As4TeSe5, sheet by PBE+D3(BJ) (remark: doubtful: it includes the strain energy of another functional's geometry) → ΔE_mix vs. isostructural 2D As₂Se₃ and 2D As₂Te₃ 7.336 meV atom⁻¹
YAlSi (space group Cmcm), (100) surface, 6.0 Å film by r²SCAN (remark: doubtful: it includes the strain energy of another functional's geometry) → γ_surf 1.36 J/m2
Zn4S3Se (space group Amm2) by MACE-MPA-0 (machine-learned potential) → ΔH_f -0.78 eV atom⁻¹
BP (space group #187), sheet, 2 layers by optB86b-vdW (remark: doubtful) → ionization potential 5.35 eV
AlS, aluminum-site tin (Sn_Al) in a sheet, 1 in 18 by LDA (remark: doubtful) → net μ_spin per cell 0.419 μ_B, largest local magnetic moment (spin contribution) 0.029 μ_B
Rb3Bi (space group P63/mmc) by WC → ΔH_f -0.46 eV atom⁻¹
orthorhombic MgSiN2 (space group Pna21), (010) surface, 9.7 Å film by PBE → γ_surf 1.91 J/m2
Zr₂WMoAl₁₂ (space group #47) by EAM (force field) (remark: doubtful: it relaxed to a cell whose proportions differ from the given one's by over 8%) → bulk modulus B 81 GPa
1T-NiTe2 (space group P-3m1) by BLYP → DOS within ~0.4 eV of E_F 0.512 states/eV per atom
Mg₃Zn₃Al₄N₈ (space group #5) by PET-OMAD-S+D3(BJ) (machine-learned potential) → bulk modulus B 140 GPa
Sn₇Ge (space group #215) by r2SCAN+rVV10 → DOS within ~0.4 eV of E_F 0.067 states/eV per atom
MgZnO₂ (space group #123), (110)-oriented surface, 12.7 Å film by PBEsol+D3(BJ) → γ_surf 1.55 J/m2
FeOCl (space group #59), sheet, 1 layer by LDA+U → largest local magnetic moment (spin contribution) 4.088 μ_B
CoAg, (11-20) film, about 8 Å thick, with Cu for the outermost Ag by PBEsol → DOS within ~0.2 eV of E_F 1.014 states/eV per atom, electron spin polarization in an energy window around E_F -67.19 %, largest local magnetic moment (spin contribution) 1.778 μ_B
W2S3Se (space group P3m1), Sb substituting for Se (site 1 of 2), 1 in 6 by PBE+D3(BJ) (remark: doubtful: the moment doesn't fit the electron count, so bands are partly filled on this k-mesh) → net μ_spin per cell 0.757 μ_B, largest local magnetic moment (spin contribution) 0.094 μ_B
Al3InGa2Sb6 (space group P1) by r²SCAN → density 4.889 g cm⁻³, mean distance to the closest neighbouring atom 2.674 Å, a-axis length 7.599 Å, length of lattice vector b 7.600 Å, c lattice constant 8.460 Å, mean bond length at the In site for 4-fold coordination 2.810 Å
PbBrI (space group #160), sheet, 3 layers by r²SCAN (remark: doubtful) → electron affinity χ 4.33 eV
Li₂BrCl (space group #123) by r²SCAN → calculated band gap 6.42 eV
In₂CN (space group #166), (11-20)-oriented surface, 10.0 Å film by r²SCAN (remark: doubtful: it includes the strain energy of another functional's geometry) → γ_surf 1.50 J/m2
KAuF₄ (space group #140) by HSE06@PBE → calculated widest band gap in the vicinity of the Fermi level 4.445 eV, calculated energy gap between occupied and unoccupied states 4.445 eV
AgAlTe2 (space group R-3m) by PBE → a-axis length 4.092 Å, c lattice constant 20.73 Å, density 6.465 g cm⁻³, mean distance to the closest neighbouring atom 2.889 Å, shortest interatomic distance 2.849 Å
TaMoS₄ (space group #12), sheet, 1 layer by PBE+D3(BJ) → WF 5.92 eV
Ga₂Al₂As₃Sb (space group #5), arsenic-site silicon (Si_As) (site 1 of 2), 1 in 12 by PBEsol → substitution energy 1.45 eV
Pb₂SnTiO₆ (space group #160), lead-site antimony (Sb_Pb) (site 2 of 2), 1 in 6 by r²SCAN (remark: doubtful: the moment doesn't fit the electron count, so bands are partly filled on this k-mesh) → net μ_spin per cell 0.892 μ_B, largest local magnetic moment (spin contribution) 0.634 μ_B
RhAl₃ (space group #221), (111)-oriented surface, 17.7 Å film by PBEsol → WF 4.33 eV
CdSnO3 (space group C2/m) by SevenNet-0 (machine-learned potential) → V/N 14.2 Å3/atom
α-cristobalite SiO₂ (space group #92), (100)-oriented surface, 5.0 Å film by LDA → calculated band gap 6.11 eV; vs measured: bulk SiO2 (quartz, P3121): band gap = 9.0 eV (approximate)
MgSe₂O₅ (space group #60), neutral oxygen vacancy defect (v_O) (site 2 of 3), 32-atom cell by PBEsol → calculated widest band gap in the vicinity of the Fermi level 1.645 eV, calculated energy gap between occupied and unoccupied states 1.645 eV
ScAgCdAl (space group #216), (110)-oriented surface, 9.4 Å film by PBEsol → γ_surf 1.14 J/m2
ScInN2 (space group Amm2), neutral In vacancy (site 3 of 3), 24-atom cell by optB88-vdW (remark: doubtful) → net μ_spin per cell 0.278 μ_B, largest local magnetic moment (spin contribution) 0.041 μ_B
Ca₃MnO₄ (space group #12), under +0.5% of biaxial strain in the (010) plane ({110} on the underlying cubic axes) by PBEsol → largest local magnetic moment (spin contribution) 4.418 μ_B
MgCd₂Zn₃O₆ (space group #146) by HSE06 → calculated band gap 2.24 eV